Computed values

TiSiC2 [P6_3mc]
functional: DFT (r2SCAN)
elastic Debye temperature: 721.5 K

CaMgS2 [P4/mmm]
functional: DFT (LDA)
energy relative to the R-3m structure: 48.92 meV/atom
hole mass (harmonic mean over directions): 0.432 m_e

Hf-Ti-Ag compound HfTiAg [P4/nmm]
functional: DFT (r2SCAN)
density of states within about 0.2 eV of the Fermi level: 0.627 states/eV per atom

Sb3AlNAs3 [Cm], (001)-plane biaxial strain: -3%
functional: DFT-PBEsol
remark: without LO-TO splitting
highest zone-center phonon: 669 cm-1

Ca2LaTaO6 [R-3]
functional: SevenNet-0 (machine-learned potential)
volume: 14.7 Å³/atom

Sr2F2ClBr [P4mm]
functional: PET-MAD-S 1.6 (machine-learned potential)
lowest optical phonon at the zone centre (negative if imaginary): 92.74 cm⁻¹
mean lattice thermal conductivity at 300 K: 2.193 W/(m K)
lattice thermal conductivity across the c axis at 300 K: 2.672 W/(m K)
lattice thermal conductivity along the c axis at 300 K: 1.237 W/(m K)
mean lattice thermal conductivity at 300 K with a single isotope of each element: 2.204 W/(m K)

lithium indium antimonide LiInSb [P-3m1]
functional: DFT-PBEsol
remark: without LO-TO splitting
highest zone-center phonon: 306 cm-1

Mg3ZnO4 [P-6m2], +1.5% biaxial strain in the (0001) plane, other dimensions held
functional: DSH
calculated smallest direct gap: 5.891 eV

Zr-Ni-Ag-Al compound ZrNiAgAl [P-3m1]
functional: hybrid DFT (HSE06)
remark: without LO-TO splitting
highest zone-center phonon: 322 cm-1

Sb4Se4I3Cl [Cm]
functional: MACE-MPA-0+D3(BJ) (machine-learned potential)
formation energy: -0.51 eV/atom

Na2Ga2Se3Te [C2], same cell size and shape as Ag2Ga2Se3Te
functional: DFT-PBEsol
remark: without LO-TO splitting
highest zone-center phonon: 258 cm-1

Mg2SiGeO6 [C2/m]
functional: DFT (r2SCAN)
highest zone-centre vibration of the computed cell: 794.6 cm⁻¹
energy of mixing from MgSiO3 and MgGeO3 in the Cmcm structure: 9.674 meV/atom